Q: What does HSE06 hybrid DFT give for interstitial O in amorphous In-Zn oxide (In:Zn = 1:1) (at a site where it rests at charge 0 as a peroxide ion, with O bonded to Zn at 1.98 Å, Zn at 2.10 Å, In at 2.62 Å, and O bonded to Zn at 2.03 Å, In at 2.11 Å) (remark: a learned potential made the glass; not checked against measurements, and a related check on crystals missed; the RPA puts such levels lower in energy; one site in one model)?
A: The trap depth Ec − Et (0/−2) is 0.48 eV.